First-principles data

At the PBEsol level, BaMg2Si2 (I4/mmm) shows a formation energy of -0.38 eV per atom.
According to PBEsol, ScAg3As2O8 (C2/m) ([010] axis strained uniaxially by +1%) has a lowest optical phonon frequency at Γ (imaginary shown as negative) of -25.35 cm^-1.
At the PET-OMat-S (machine-learned potential) level, Gd2MnFe2 (Immm) (at 2.5 GPa) (remark: doubtful: it relaxed to a cell whose proportions differ from the given one's by over 8%; without LO-TO splitting) shows a highest Γ-point phonon frequency of 216 cm^-1.
According to HSE06, Y2SiS (P4/mmm) has a calculated bandgap of 0.00 eV.
At the HSE06 level, ZnSbAs (P3m1) shows a cell volume per atom of 21.8 Å3/atom.
According to PBEsol, ordered CsGaBr0.5Cl2.5 (P1) has a relative permittivity εr (electronic contribution, averaged over directions) of 2.822 and a direction-averaged n(0) of 1.680.
According to vdW-DF3-opt2, KAlS2 (C2) has a cell volume per atom of 29.1 Å3/atom.
At the PBEsol level, Ti4CN (I-4m2) shows an electronic DOS in a window of about ±0.2 eV centered on the Fermi energy of 0.529 states/eV per atom, a ħω_p (directional average) of 3.512 eV, an intraband plasma energy for polarisation parallel to the basal plane of 3.449 eV, an ωp ∥ c of 3.635 eV, a ρ0λ averaged over transport directions of 14.25 10⁻¹⁶ Ω m² and a ρλ figure of merit for basal-plane transport of 14.05 10⁻¹⁶ Ω m².
According to N12, Ag2HgPbTe4 (I-42m) has an electronic DOS in a window of about ±0.2 eV centered on the Fermi energy of 0.276 states/eV per atom.
At the r2SCAN level, Si3GeSn2 (I-4m2) shows a lowest optical phonon frequency at Γ (imaginary shown as negative) of 69.18 cm^-1.
At the r2SCAN level, TaRu5Si4 (P4/mmm) (at p = 4 GPa) shows a lattice parameter a of 2.899 angstrom, a unit-cell parameter c of 15.24 angstrom, a D_calc of 10.35 g/cm^3, a ⟨dNN⟩ of 2.504 angstrom, a d_min(Si–first shell) of 2.447 angstrom and a distance from Si to its farthest first-shell neighbor of 2.560 angstrom.
At the LDA level, anti-CdI2-type Ti2O (P-3m1) shows an electronic DOS in a window of about ±0.2 eV centered on the Fermi energy of 0.364 states/eV per atom and an average Fermi velocity of 3.601 10⁵ m/s.